Computed values

r2SCAN gives a Te substitutional on S in triclinic Ag2Ba2S2Se in No. 2 (1 in 10) a lattice constant a of 4.492 Å, a lattice constant b of 6.399 Å, a lattice constant c of 7.765 Å, a mean distance from the doped site to its 2 nearest neighbours of 2.763 Å and a change in volume per atom of 1.633 %.